Relaxed structures from a DFT study of the reaction Ti-O + NH3 → Ti-NH2 + H-O of one molecule with one Ti-O bond in amorphous TiSi2O6

They can include metastable forms, forms that only their symmetry keeps from distorting, and reference structures, such as a clean host or a free molecule. Many lattices were held, and may come from another functional. Learned potentials proposed many of the starting structures, and made any amorphous part.

A cell of the film with the gas or its products, at a minimum along the reaction's path (3 H, 1 N, 72 O, 24 Si and 12 Ti atoms), relaxed in r2SCAN+rVV10:
112
Lattice="11.4199 -0.3749 0.1033 -0.3568 11.3142 0.1828 0.1033 0.1897 11.7594" pbc="T T T"
O 1.34 9.573 0.214
O 2.953 7.466 0.317
O 7.344 3.648 0.353
O 0.34 4.159 0.499
O 4.246 0.81 0.729
Si 2.75 9.006 0.74
O 9.34 9.782 0.719
O 6.151 10.917 0.725
O 10.172 7.309 0.805
O 8.852 1.325 0.915
Si 3.427 2.172 0.917
O 4.331 3.379 1.523
O 5.027 6.028 1.624
Ti 9.427 -0.268 1.74
O 7.751 6.775 1.717
O 2.188 1.853 1.915
Ti 7.365 2.869 1.96
Si 0.552 4.703 2.014
O 2.1 5.263 2.12
Si 6.542 -0.177 2.164
O 2.795 9.164 2.339
Ti 9.535 6.651 2.406
O 6.419 1.401 2.495
O 10.782 5.327 2.523
Ti 3.755 4.71 2.66
O 10.795 0.023 2.864
Ti 6.601 6.24 2.935
O 7.634 10.619 2.886
O 6.624 4.218 2.965
O 8.794 2.962 3.144
O 0.491 3.455 3.067
O 5.039 10.308 3.058
Si 1.799 2.542 3.349
O 10.03 7.934 3.58
Si 3.588 9.834 3.575
O 3.067 3.417 3.834
O 8.284 5.775 3.954
O 6.289 7.724 3.979
O 4.657 5.511 4.126
O 2.752 11.056 4.178
Ti 8.069 4.009 4.388
Ti 11.38 -0.075 4.543
O 1.404 1.469 4.524
H 6.506 1.851 4.671
O 3.925 8.718 4.705
H 5.522 3.141 4.781
O -0.052 9.918 5.043
N 6.419 2.774 5.107
Si 10.606 8.101 5.079
Si 5.392 8.208 5.235
O 0.291 7.352 5.348
Ti 3.11 0.595 5.668
Si 4.16 5.718 5.665
O 2.573 6.029 5.675
O 10.205 0.455 5.785
O 4.853 0.192 5.967
O 8.799 3.671 6.026
H 6.328 2.628 6.115
O 9.365 8.117 6.142
O 6.084 9.388 6.12
O 5.049 6.955 6.221
Si 1.431 6.897 6.41
O 3.003 2.249 6.493
O 4.518 4.423 6.546
O 2.001 10.785 7.027
O 2.105 8.16 7.143
Si 5.302 10.44 7.087
Si 10.06 0.408 7.402
Si 3.974 3.151 7.386
O 0.738 5.953 7.517
Si 8.867 3.286 7.58
O 6.728 -0.046 7.814
O 9.064 1.659 7.773
O 5.257 2.232 7.785
Ti 9.061 8.382 7.897
Si 2.557 9.51 7.882
O 0.041 1.209 8.024
O 4.177 9.643 7.969
O 9.282 10.228 8.061
O 9.982 4.261 8.219
O 7.49 3.452 8.426
O 10.113 7 8.524
O 7.41 7.872 8.473
Si 10.875 5.567 8.593
O 3.299 3.708 8.749
Ti 6.465 1.434 8.852
O 1.909 9.504 9.36
Si 0.238 1.491 9.607
O 5.364 0.611 10.039
O 0.623 3.024 9.951
O -0.042 5.634 10.009
Si 7.272 7.365 10.033
O 7.536 5.758 10.097
O 1.296 0.424 10.178
O 5.514 3.52 10.198
Si 3.911 3.872 10.231
O 7.721 1.849 10.325
Ti 7.253 3.994 10.305
O 10.221 0.829 10.455
O 10.868 9.108 10.459
Si 0.935 10.117 10.486
O 5.835 7.609 10.742
O 8.447 8.225 10.747
O 3.845 5.392 10.764
O 9.71 3.368 10.911
Si 11.292 3.843 10.873
Si 9.133 1.84 11.084
O 3.095 2.869 11.2
Si 5.197 0.021 11.521
Si 9.762 8.654 11.573
Ti 4.552 6.741 11.719
O 4.05 9.941 11.703

A cell of the film with the gas or its products, at a minimum along the reaction's path (3 H, 1 N, 72 O, 24 Si and 12 Ti atoms), relaxed in r2SCAN+rVV10:
112
Lattice="11.4199 -0.3749 0.1033 -0.3568 11.3142 0.1828 0.1033 0.1897 11.7594" pbc="T T T"
O 1.315 9.463 0.215
O 0.415 3.98 0.34
O 7.375 3.587 0.524
O 3.015 7.415 0.451
O 9.397 9.767 0.594
O 4.184 0.682 0.705
Si 2.758 8.981 0.739
O 6.114 10.817 0.727
Si 3.366 2.046 0.847
O 8.924 1.234 0.944
O 9.666 7.218 0.864
O 4.329 3.211 1.437
O 5.16 5.875 1.641
Si 0.724 4.649 1.78
O 2.304 5.081 1.837
O 2.134 1.781 1.872
Ti 9.1 10.901 1.905
O -0.151 5.945 2.008
Ti 7.663 2.717 2.071
O 2.791 9.245 2.322
Si 6.232 11.009 2.348
O 6.674 1.254 2.54
H 5.608 3.261 2.632
Ti 3.811 4.544 2.61
Ti 9.825 6.538 2.58
O 8.051 5.856 2.694
O 7.659 10.343 2.786
O 10.769 -0.019 2.874
O 0.534 3.52 2.943
O 9.005 3.177 3.122
O 5.041 10.305 3.118
N 6.275 3.797 3.214
Ti 6.331 6.03 3.238
Si 1.751 2.501 3.297
O 10.165 8.06 3.53
Si 3.555 9.892 3.582
O 3.056 3.336 3.782
O 6.117 7.716 3.92
O 4.468 5.591 4.082
H 6.13 3.407 4.152
O 2.737 11.135 4.17
O 9.952 5.538 4.39
O 1.293 1.514 4.518
Ti 8.654 4.438 4.455
Ti 11.242 0.005 4.591
O 3.815 8.766 4.732
O 7.113 5.509 5.023
Si 10.635 8.158 5.079
Si 5.273 8.207 5.225
O -0.166 10.038 5.17
O 0.447 7.559 5.334
Ti 3.091 0.549 5.711
Si 4.065 5.673 5.659
O 2.483 5.9 5.733
O 9.968 0.485 5.768
H 6.658 5.362 5.865
O 4.816 0.138 6.012
O 8.523 3.433 6.008
O 9.352 8.019 6.091
O 6.033 9.332 6.118
O 4.932 6.937 6.197
O 4.577 4.36 6.442
Si 1.418 6.894 6.427
O 3.019 2.211 6.513
O 2.005 10.683 7.046
Si 5.288 10.392 7.115
O 2.214 8.028 7.238
Si 4.05 3.11 7.349
Si 9.867 0.313 7.379
O 0.583 5.967 7.432
Si 8.723 3.193 7.575
O 5.31 2.188 7.782
Ti 8.921 8.264 7.826
O 8.891 1.558 7.866
Si 2.577 9.43 7.925
O 4.19 9.6 8.031
O 9.121 10.113 8.004
O 6.383 11.185 8.008
O 11.315 0.68 8.05
O 9.9 4.174 8.087
O 7.281 7.674 8.396
O 7.446 3.421 8.549
Si 10.748 5.49 8.521
O 9.949 6.904 8.518
O 3.393 3.725 8.704
Ti 6.518 1.386 8.829
O 1.889 9.399 9.383
Si 0.133 1.342 9.522
O 0.55 2.881 9.802
O 5.383 0.584 10.026
O 11.306 5.138 10.013
Si 7.199 7.263 9.987
O 1.151 0.26 10.133
Si 3.892 3.83 10.233
O 7.563 5.692 10.205
O 5.5 3.545 10.328
O 10.123 0.726 10.389
O 7.652 1.803 10.436
Ti 7.25 3.922 10.46
O 10.853 8.835 10.484
Si 0.869 9.959 10.49
O 8.314 8.275 10.616
O 5.763 7.472 10.726
Si 11.271 3.712 10.753
O 3.728 5.332 10.808
O 9.685 3.27 10.894
Si 9.106 1.746 11.096
O 3.056 2.76 11.125
Si 9.624 8.558 11.526
O 4.025 9.873 11.618
Si 4.831 11.263 11.666
Ti 4.533 6.62 11.769

A cell of the film after the reaction (3 H, 1 N, 72 O, 24 Si and 12 Ti atoms), relaxed in r2SCAN+rVV10:
112
Lattice="11.4199 -0.3749 0.1033 -0.3568 11.3142 0.1828 0.1033 0.1897 11.7594" pbc="T T T"
O 1.291 9.471 0.195
O 0.364 3.907 0.334
O 7.419 3.549 0.537
O 2.988 7.434 0.453
O 9.39 9.746 0.587
Si 2.727 8.997 0.749
O 6.133 10.802 0.738
O 4.262 0.724 0.764
O 9.854 7.224 0.782
O 8.959 1.187 0.929
Si 3.42 2.069 0.929
O 4.352 3.245 1.56
O 5.074 5.881 1.645
Si 0.631 4.562 1.789
O 2.178 1.757 1.925
O 2.193 5.062 1.853
Ti 9.116 10.85 1.921
Ti 7.762 2.622 2.041
O 11.118 5.43 2.142
O 2.746 9.271 2.331
H 5.885 3.66 2.419
O 7.929 6.142 2.402
Si 6.238 10.995 2.362
Ti 9.755 6.546 2.506
O 6.696 1.24 2.57
Ti 3.704 4.584 2.651
O 7.662 10.321 2.799
O 10.799 -0.097 2.886
O 0.479 3.419 2.941
O 9.082 3.105 3.094
O 5.027 10.297 3.107
N 6.509 3.897 3.212
Ti 6.329 6.117 3.181
Si 1.73 2.465 3.335
O 10.133 8.032 3.513
Si 3.537 9.911 3.581
O 2.982 3.367 3.834
O 6.109 7.766 3.944
H 6.062 3.432 4.011
O 4.491 5.551 4.089
O 2.741 11.161 4.179
O 9.693 5.525 4.316
Ti 8.504 4.309 4.423
Ti 11.261 -0.081 4.607
O 1.283 1.471 4.557
O 3.785 8.786 4.733
O 7.087 5.578 4.974
Si 10.577 8.078 5.069
Si 5.238 8.235 5.236
O -0.199 9.943 5.214
O 0.354 7.432 5.325
H 7.45 6.33 5.47
O 9.972 0.443 5.744
Ti 3.083 0.57 5.728
Si 4.103 5.669 5.675
O 2.51 5.916 5.703
O 4.809 0.16 6.03
O 8.473 3.36 5.997
O 9.268 7.941 6.063
O 6.021 9.356 6.116
O 4.917 6.967 6.205
Si 1.407 6.857 6.402
O 4.545 4.363 6.494
O 2.998 2.214 6.553
O 1.988 10.699 7.048
Si 5.274 10.401 7.122
O 2.146 8.052 7.178
Si 9.874 0.286 7.358
Si 4.035 3.112 7.388
O 0.633 5.915 7.45
Si 8.716 3.163 7.566
O 5.297 2.186 7.811
Ti 8.927 8.238 7.821
O 8.918 1.534 7.857
Si 2.556 9.424 7.896
O 11.329 0.642 8.021
O 9.891 4.172 8.03
O 4.17 9.58 8.003
O 9.118 10.086 7.974
O 6.365 11.174 8.035
O 7.302 7.645 8.407
Si 10.764 5.461 8.498
O 9.989 6.891 8.482
O 7.464 3.378 8.576
O 3.387 3.695 8.761
Ti 6.496 1.373 8.852
O 1.908 9.374 9.371
Si 0.158 1.325 9.488
O 0.552 2.87 9.765
O 5.354 0.585 10.049
O 11.277 5.107 10.005
Si 7.217 7.238 10.002
O 1.214 0.278 10.091
O 7.584 5.667 10.218
Si 3.911 3.827 10.277
O 10.156 0.683 10.369
O 7.651 1.737 10.448
O 5.522 3.546 10.366
O 10.85 8.911 10.407
Ti 7.281 3.898 10.475
Si 0.89 9.976 10.455
O 8.342 8.243 10.618
Si 11.253 3.676 10.731
O 5.785 7.465 10.737
O 9.667 3.219 10.842
O 3.734 5.338 10.823
Si 9.118 1.685 11.07
O 3.092 2.785 11.214
Si 9.672 8.564 11.483
O 4.004 9.904 11.657
Si 4.842 11.274 11.697
Ti 4.515 6.646 11.768

A cell of the film after the gas was taken out (72 O, 24 Si and 12 Ti atoms), relaxed in r2SCAN+rVV10:
108
Lattice="11.4199 -0.3749 0.1033 -0.3568 11.3142 0.1828 0.1033 0.1897 11.7594" pbc="T T T"
O 1.366 9.66 0.223
O 2.946 7.527 0.33
O 0.332 4.156 0.42
O 7.374 3.682 0.563
O 9.35 9.822 0.716
O 4.281 0.822 0.76
O 10.118 7.337 0.773
Si 2.772 9.078 0.75
O 6.189 10.956 0.793
O 8.925 1.327 0.988
Si 3.477 2.183 0.971
O 4.424 3.345 1.624
O 5.043 6.038 1.605
Ti 9.468 -0.277 1.792
Si 0.62 4.703 1.915
O 2.237 1.858 1.966
O 2.186 5.197 1.977
O 7.848 6.606 1.975
Si 6.589 -0.141 2.234
Ti 7.451 2.917 2.159
O 2.832 9.216 2.35
O 11.017 5.472 2.426
Ti 9.707 6.719 2.466
O 6.511 1.436 2.591
Ti 3.744 4.658 2.707
O 10.837 0.028 2.915
Ti 6.421 6.239 2.904
O 7.671 10.607 2.933
O 0.493 3.482 2.998
O 8.982 3.043 3.135
O 5.069 10.352 3.113
O 6.849 4.348 3.344
Si 1.768 2.55 3.37
O 10.19 8.127 3.518
Si 3.617 9.863 3.606
O 2.998 3.468 3.885
O 4.628 5.564 4.106
O 6.344 7.661 4.055
O 9.046 5.813 4.182
O 2.762 11.062 4.228
Ti 8.442 4.22 4.405
Ti 11.324 -0.002 4.624
O 1.371 1.511 4.567
O 3.962 8.711 4.703
Si 10.639 8.176 5.073
O -0.093 10.019 5.202
O 0.356 7.45 5.322
Si 5.405 8.184 5.276
Ti 3.15 0.568 5.731
Si 4.168 5.69 5.676
O 2.579 6.006 5.692
O 10.069 0.561 5.789
O 4.871 0.14 6.041
O 8.32 3.536 6.09
O 9.343 8.105 6.076
O 5.038 6.932 6.248
O 6.107 9.345 6.169
Si 1.442 6.907 6.399
O 3.069 2.217 6.544
O 4.568 4.385 6.514
O 2.029 10.755 7.086
O 2.137 8.118 7.195
Si 5.329 10.392 7.153
Si 9.923 0.421 7.401
Si 4.083 3.12 7.395
O 0.672 5.947 7.441
Si 8.696 3.281 7.622
O 5.361 2.217 7.825
Ti 8.999 8.366 7.825
O 8.894 1.639 7.857
Si 2.582 9.474 7.929
O 9.905 4.268 8.036
O 4.201 9.584 8.024
O 9.2 10.214 8.018
O 11.336 0.852 8.097
O 6.402 11.181 8.076
Si 10.799 5.555 8.497
O 10.065 7.005 8.465
O 7.388 7.797 8.471
O 7.46 3.487 8.632
O 3.402 3.679 8.765
Ti 6.557 1.404 8.87
O 1.926 9.471 9.405
Si 0.183 1.488 9.569
O 0.579 3.024 9.889
O 11.282 5.235 10.019
Si 7.273 7.353 10.049
O 1.273 0.433 10.099
O 5.407 0.645 10.073
O 7.602 5.768 10.235
Si 3.908 3.906 10.274
O 5.516 3.654 10.398
O 10.194 0.829 10.467
O 7.678 1.85 10.472
Ti 7.271 4.007 10.487
O 10.867 9.125 10.461
Si 0.934 10.135 10.485
O 3.716 5.443 10.746
O 5.805 7.572 10.723
Si 11.246 3.84 10.813
O 8.391 8.299 10.751
O 9.664 3.365 10.905
Si 9.125 1.825 11.149
O 3.106 2.92 11.278
Si 5.255 0.052 11.553
Si 9.735 8.695 11.556
Ti 4.491 6.755 11.685
O 4.104 9.969 11.725

A cell of the film with the gas or its products, at a minimum along the reaction's path (3 H, 1 N, 72 O, 24 Si and 12 Ti atoms), relaxed in r2SCAN+rVV10:
112
Lattice="11.3747 0.2908 -0.1007 0.285 11.7383 -0.0142 -0.1017 -0.0138 11.7786" pbc="T T T"
O 7.743 3.187 -0.014
O 2.417 9.36 0.054
Si 0.877 9.912 0.152
O 10.303 3.923 0.295
O 9.644 1.387 0.494
O 10.863 6.457 0.541
O 11.232 9.012 0.459
O 4.56 11.068 0.546
O 2.263 5.023 0.705
O 8.688 7.984 0.661
Si 3.922 9.596 0.666
Si 9.142 2.914 0.75
Ti 6.277 11.629 0.933
Si 10.283 7.861 1.034
O 0.841 11.006 1.325
O 5.773 1.579 1.566
O 6.444 7.514 1.582
Ti 10.498 0.498 1.843
O 4.034 3.468 1.788
Si 2.733 4.367 2.091
O 4.01 9.172 2.197
O 8.835 3.041 2.337
Ti 7.967 7.272 2.415
O 7.02 10.981 2.424
Si 5.222 2.708 2.566
O 1.54 3.432 2.673
O 8.242 5.545 2.738
O 10.005 7.81 2.651
O 9.603 11.24 2.7
O 11.181 1.731 2.929
O 6.356 3.771 2.991
Si 7.93 4.034 3.229
O 3.125 5.515 3.175
Si 0.997 2.295 3.678
Si 4.195 9.66 3.723
O 4.64 2.077 3.944
O 4.441 11.247 3.911
Ti 8.148 11.513 3.865
O 2.158 1.235 4.068
O 7.943 7.969 4.182
O 5.42 8.799 4.319
O 2.793 9.317 4.402
Si 3.676 0.932 4.534
O 7.421 1.396 4.558
Ti 10.109 7.906 4.61
O 0.348 8.44 4.621
O 8.309 3.808 4.794
H 10.65 10.832 4.925
O 0.368 2.954 5.023
Ti 3.346 5.636 4.973
Si 6.859 8.861 5.055
O 7.419 10.373 5.059
N 9.959 11.516 5.24
H 10.131 0.691 5.256
O 10.467 6.31 5.295
Si 1.79 8.5 5.343
O 2.601 4.128 5.601
O 5.042 5.65 5.602
O 2.386 7.022 5.621
Si 7.695 2.57 5.669
O 9.556 8.791 6.115
O 3.72 0.94 6.152
H 9.754 11.284 6.21
Si 1.264 3.486 6.266
O 6.408 3.118 6.473
O 6.666 8.334 6.567
O 1.661 9.35 6.707
O 8.748 1.947 6.755
Si 10.698 5.968 6.908
Ti 5.657 4.699 7.041
O 0.469 4.563 7.144
O 1.645 2.245 7.21
O 4.262 9.805 7.225
Si 2.825 1.181 7.488
O 9.319 5.549 7.596
O 11.196 7.38 7.585
Si 10.045 8.545 7.655
Si 2.717 9.971 7.752
O 2.415 11.54 7.943
O 4.169 4.272 8
Ti 5.706 8.994 7.955
O 6.736 5.58 8.127
O 10.645 9.924 8.226
Si 8.741 1.594 8.335
O 8.817 8.02 8.561
O 10.07 0.732 8.713
O 3.724 1.746 8.703
O 4.755 7.681 8.82
O 7.439 0.731 8.887
Ti 8.245 6.3 8.94
O 6.529 10.224 8.989
O 8.465 2.919 9.223
Si 4.035 3.245 9.244
O 2.557 9.186 9.16
Si 10.432 11.001 9.409
O 5.481 3.17 9.969
Ti 3.489 7.914 10.031
Si 7.451 11.084 10.055
O 9.041 10.695 10.175
Ti 7.034 2.359 10.285
O 2.888 3.744 10.26
O 9.219 5.641 10.335
O 2.597 6.387 10.314
O 6.991 7.257 10.283
O 0.475 4.79 10.482
O 0.291 10.565 10.543
Si 2.035 4.969 10.874
O 6.653 0.628 11.066
Si 10.484 5.26 11.236
O 4.643 8.531 11.466
O 6.96 10.091 11.454
Ti 6.757 8.245 11.65

A cell of the film after the reaction (3 H, 1 N, 72 O, 24 Si and 12 Ti atoms), relaxed in r2SCAN+rVV10:
112
Lattice="11.3747 0.2908 -0.1007 0.285 11.7383 -0.0142 -0.1017 -0.0138 11.7786" pbc="T T T"
Ti 6.847 8.219 -0.01
O 9.969 1.996 0.144
O 11.046 6.962 0.213
O 2.335 9.57 0.327
Si 0.823 10.169 0.36
O 10.118 4.59 0.528
Si 9.145 3.325 0.61
O 4.612 11.107 0.641
O 2.436 5.038 0.74
O 8.68 8.063 0.763
Si 3.881 9.675 0.813
O 11.115 9.412 0.86
Ti 6.35 11.538 1.005
Si 10.287 8.068 1.089
O 0.709 11.418 1.36
Ti 10.36 1.025 1.632
O 6.482 7.367 1.647
O 4.167 3.34 1.721
O 5.928 1.412 1.844
O 9.09 11.936 2.029
Si 2.896 4.284 2.079
O 8.826 3.051 2.181
O 3.968 9.268 2.352
Ti 8.016 7.203 2.505
O 6.899 10.58 2.486
O 1.658 3.388 2.621
Si 5.296 2.655 2.655
O 10.06 7.728 2.68
O 8.301 5.493 2.886
O 11.107 1.897 2.981
O 6.427 3.72 3.071
O 3.35 5.356 3.208
Si 8.013 3.949 3.26
H 10.586 10.474 3.255
Ti 8.174 11.405 3.517
Si 1.016 2.352 3.681
Si 4.192 9.817 3.847
O 4.584 2.21 4.048
N 9.873 10.344 3.975
O 4.528 11.389 3.974
O 2.124 1.244 4.099
O 7.886 7.966 4.218
O 5.388 8.916 4.434
O 7.521 1.165 4.519
Si 3.644 1.025 4.608
Ti 10.184 8.19 4.591
O 2.805 9.616 4.621
O 0.549 8.321 4.717
O 8.486 3.553 4.756
H 10.284 10.745 4.826
O 0.417 3.1 4.977
Ti 3.529 5.582 4.997
Si 6.82 8.801 5.126
O 10.317 6.51 5.275
O 7.514 10.316 5.26
Si 1.966 8.516 5.446
O 2.796 7.139 5.514
Si 7.828 2.332 5.625
O 5.216 5.466 5.637
O 2.56 4.283 5.752
H 8.331 10.129 5.807
O 3.643 1.023 6.223
O 9.566 9.004 6.209
Si 1.199 3.588 6.298
O 6.585 2.952 6.455
O 6.616 8.274 6.629
O 8.842 1.664 6.72
Si 10.519 6.029 6.828
O 1.753 9.121 6.923
Ti 5.783 4.497 7.073
O 0.268 4.602 7.11
O 1.544 2.319 7.231
O 9.097 5.614 7.447
O 4.28 9.91 7.364
Si 2.671 1.199 7.516
O 11.051 7.358 7.635
Si 9.986 8.586 7.73
O 4.24 4.04 7.92
Si 2.718 9.99 7.875
O 2.246 11.53 7.86
Ti 5.716 9.036 8.024
Si 8.786 1.496 8.326
O 6.652 5.458 8.285
O 10.696 9.85 8.418
O 8.671 8.09 8.54
O 10.112 0.699 8.806
O 3.525 1.657 8.809
Ti 8.175 6.336 8.893
O 4.788 7.734 8.911
O 7.489 0.666 8.956
O 8.451 2.88 9.105
O 6.577 10.215 9.068
Si 4.023 3.138 9.24
O 2.643 9.333 9.362
Si 10.465 10.989 9.524
O 5.474 2.962 9.934
O 9.379 5.795 10.136
Ti 3.53 7.963 10.126
Si 7.496 11.072 10.145
Ti 7.091 2.334 10.269
O 2.972 3.813 10.251
O 9.081 10.685 10.31
O 2.605 6.448 10.356
O 6.983 7.212 10.419
O 0.554 4.776 10.592
O 0.32 10.623 10.657
Si 2.122 5.003 10.919
O 6.743 0.634 11.17
Si 10.565 5.591 11.178
O 6.951 10.075 11.517
O 7.631 3.413 11.623
O 4.564 8.562 11.631

A cell of the film with the gas or its products, at a minimum along the reaction's path (3 H, 1 N, 72 O, 24 Si and 12 Ti atoms), relaxed in r2SCAN+rVV10:
112
Lattice="11.8276 0.0643 -0.23 0.0642 11.7037 0.0183 -0.2289 0.0183 12.0015" pbc="T T T"
Ti 2.171 4.866 0.028
Ti 5.179 7.681 -0.028
Si 2.909 9.669 0.129
O 10.549 4.484 0.228
O 2.695 11.259 0.283
O 6.561 0.181 0.423
O 6.896 8.088 0.408
Ti 5.314 4.002 0.663
O 9.114 0.44 0.851
O 4.03 6.877 1.192
O 6.351 5.35 1.367
O 2.389 1.908 1.47
Si 2.082 0.327 1.583
O 2.63 8.996 1.61
Si 7.767 11.715 1.601
O 0.486 0.111 1.661
Ti 10.748 1.02 1.749
O 2.177 4.505 1.811
Ti 10.315 4.444 2.029
O 4.527 3.272 2.102
Ti 6.989 8.607 2.114
O 7.827 10.212 2.178
O 10.78 2.749 2.338
Si 3.728 8.025 2.315
Si 2.917 3.161 2.352
O 8.585 4.638 2.541
O 5.203 8.766 2.454
Si 7.254 5.55 2.722
O 7.374 1.024 2.813
O 7.664 7.118 2.904
O 2.909 11.458 2.901
O 11.298 5.592 3.046
O 10.185 0.185 3.215
O 3.309 7.545 3.794
H 9.074 2.19 3.921
O 2.65 2.946 3.916
O 5.171 0.165 3.98
O 6.411 5.127 4.043
Si 6.497 1.057 4.178
Si 3.717 11.373 4.286
O 0.552 1.464 4.502
O 6.264 2.598 4.549
O 10.744 8.208 4.477
Ti 11.013 6.401 4.642
Ti 11.051 0.439 4.824
N 9.57 2.136 4.808
O 0.35 10.527 4.849
H 10.11 2.99 4.929
O 3.665 9.895 4.908
Si 2.004 1.955 5.007
Si 6.288 4.052 5.24
Si 3.765 8.303 5.169
O 2.987 0.707 5.312
O 9.578 5.547 5.331
Si 11.279 9.468 5.348
O 7.337 0.461 5.433
H 8.887 2.109 5.56
O 5.305 7.951 5.562
O 10.094 10.474 5.914
O 4.903 4.172 6.08
O 0.469 6.135 6.135
O 7.523 4.251 6.298
O 1.795 2.75 6.366
O 2.848 7.796 6.39
O 6.289 10.125 6.569
Si 9.004 4.832 6.671
O 10.98 1.016 6.777
Si 6.116 8.564 6.823
O 0.272 8.77 6.832
Si 6.938 11.555 6.883
O 7.548 7.823 7
O 9.967 3.601 7.09
Ti 1.29 7.374 7.2
O 5.713 0.753 7.531
Ti 10.076 11.366 7.62
Si 4.596 4.323 7.67
O 8.255 11.442 7.802
Si 2.226 2.768 7.911
O 9.044 5.909 7.887
O 3.019 4.19 8.056
O 5.066 5.785 8.051
O 5.304 8.344 8.226
O 3.292 1.596 8.315
Ti 10.886 2.538 8.257
Si 8.233 7.219 8.36
O 5.38 3.159 8.5
Si 4.89 1.604 8.624
O 10.926 10.112 8.596
O 0.852 2.651 8.729
Si 5.497 6.952 9.043
O 1.252 7.283 9.027
O 9.067 8.364 9.097
O 10.182 0.976 9.154
O 7.067 6.771 9.394
O 10.421 3.535 9.721
Si 10.201 9.281 9.792
O 5.177 1.027 10.112
O 4.663 6.878 10.405
O 7.774 1.227 10.484
O 11.199 8.239 10.511
Si 0.925 7.736 10.554
Ti 9.416 0.599 10.814
O 9.616 10.462 10.764
O 1.753 9.065 10.978
Si 6.321 1.303 11.223
Si 10.998 3.411 11.222
O 0.774 3.637 11.447
O 1.295 6.507 11.542
O 3.667 4.428 11.609
O 10.61 1.865 11.709
O 4.215 9.319 11.733
O 6.116 2.774 11.868

A cell of the film with the gas or its products, at a minimum along the reaction's path (3 H, 1 N, 72 O, 24 Si and 12 Ti atoms), relaxed in r2SCAN+rVV10:
112
Lattice="11.8276 0.0643 -0.23 0.0642 11.7037 0.0183 -0.2289 0.0183 12.0015" pbc="T T T"
Ti 2.102 4.804 0.025
O 10.548 4.482 0.171
Ti 5.376 7.52 0.245
Si 2.996 9.491 0.19
O 2.792 11.089 0.304
O 6.492 0.404 0.504
O 7.082 8.205 0.489
Ti 5.283 4.223 0.611
O 9.067 0.502 0.867
O 3.95 6.663 1.245
O 6.361 5.631 1.313
O 2.683 1.81 1.361
O 0.561 0.245 1.542
Si 2.176 0.281 1.518
Si 7.651 0.158 1.633
Ti 10.772 1.035 1.698
O 2.692 8.864 1.689
O 2.103 4.359 1.795
Ti 10.308 4.453 1.965
O 4.586 3.46 2.074
Ti 7.096 8.662 2.187
O 10.759 2.752 2.307
Si 3.003 3.1 2.291
O 7.705 10.37 2.262
O 8.559 4.667 2.411
Si 3.732 7.817 2.373
O 5.278 8.451 2.393
Si 7.3 5.651 2.68
O 7.375 1.169 2.888
O 11.322 5.633 2.913
O 2.849 11.4 2.911
O 7.818 7.174 2.963
O 10.265 0.14 3.152
O 2.746 2.783 3.841
O 5.119 0.265 3.913
H 9.015 2.077 3.894
O 3.371 7.442 3.897
O 6.426 5.171 3.962
Si 6.436 1.145 4.219
Si 3.715 11.348 4.258
O 10.711 8.191 4.438
O 0.554 1.433 4.474
Ti 11.057 6.39 4.538
O 6.191 2.671 4.659
Ti 11.059 0.404 4.795
N 9.537 2.055 4.768
H 10.073 2.918 4.846
O 3.785 9.851 4.824
O 0.336 10.475 4.923
Si 2.024 1.883 4.965
O 9.654 5.425 5.146
Si 6.271 4.179 5.23
Si 3.77 8.291 5.24
O 2.952 0.607 5.335
Si 11.203 9.428 5.368
O 7.215 0.468 5.472
H 8.878 2.048 5.542
O 5.256 7.914 5.782
O 10.018 10.456 5.889
O 0.503 6.126 6.045
O 4.903 4.414 6.074
O 1.829 2.745 6.283
O 7.52 4.412 6.265
O 2.748 7.931 6.429
Si 9.059 4.87 6.552
O 6.143 10.16 6.704
O 10.947 0.994 6.754
O 0.104 8.683 6.883
Si 6.849 11.582 6.942
O 9.911 3.583 7.031
O 7.591 7.932 7.002
Si 6.107 8.59 6.986
Ti 1.222 7.353 7.207
O 5.684 0.82 7.624
Ti 10.015 11.361 7.595
Si 4.517 4.441 7.656
O 9.262 6.048 7.655
Si 2.183 2.806 7.845
O 8.199 11.434 7.807
O 2.933 4.248 7.972
Ti 10.827 2.531 8.203
O 4.866 5.885 8.202
O 3.248 1.666 8.325
Si 8.335 7.216 8.271
O 5.317 3.263 8.447
O 5.478 8.327 8.479
O 0.788 2.682 8.625
O 10.865 10.135 8.596
Si 4.839 1.715 8.659
O 1.181 7.237 9.037
O 10.097 0.99 9.124
O 7.228 6.496 9.207
Si 5.654 6.862 9.179
O 9.055 8.339 9.154
O 10.382 3.544 9.666
Si 10.171 9.306 9.814
O 5.106 1.227 10.181
O 7.707 1.321 10.509
O 11.207 8.314 10.546
Si 0.891 7.687 10.574
O 5.105 6.678 10.675
Ti 9.337 0.629 10.791
O 9.558 10.489 10.769
O 1.834 8.92 11.027
Si 10.966 3.398 11.159
Si 6.274 1.49 11.27
O 0.749 3.558 11.393
O 1.162 6.419 11.546
O 3.59 4.404 11.559
O 10.552 1.866 11.659
O 4.29 9.073 11.82
O 6.122 2.996 11.867
